First-principles data

compound  space group  theory  density of states within about 0.2 eV of the Fermi energy [states/eV per atom]  spin polarization near the Fermi level [%]  largest atomic spin magnetic moment [μB]
Ti4CrMoCo2  No. 123  AM05  1.058  -0.17  0.451